{"compound": "Fe₃Ir₈(100)", "space_group": "C2/m", "system": "thickness t = 8.1 Å", "method": "DFT-PBEsol", "computed band gap [eV]": 0.00}
{"compound": "Mg3ZnO4", "space_group": "P4/nmm", "method": "DFT-HSE06", "computed band gap [eV]": 4.48}
{"compound": "Tl₂HgBr₄", "space_group": "C2/m", "method": "DFT-HSE06", "computed band gap [eV]": 2.91}
{"compound": "ordered GaSe₀.₇₅S₀.₂₅", "space_group": "Pmc2₁", "system": "free-standing 2D crystal, 1-layer", "method": "HISS+SOC", "computed band gap [eV]": 3.26}